When the reaction RuCpEt(CO)2 → Ru(C5H5)Et(CO)* + CO* (RuCpEt(CO)2 = dicarbonyl(cyclopentadienyl)(ethyl)ruthenium) at a full inhibitor layer of acetylacetone (enol) (bound by Hacac → C5H7O2* + ½ H2; 3.4 per nm²), less one molecule per cell, on clean (100) surface of TiN (1.78 nm² surface unit cell) is calculated with r2SCAN+rVV10 (remark: not checked against measurements; an unconfirmed saddle), the transition-state energy (relative to the separated reactants) is 1.47 eV and the shift of the transition-state energy by the inhibitor (inhibited less uninhibited surface, each at its best site) is 2.09 eV.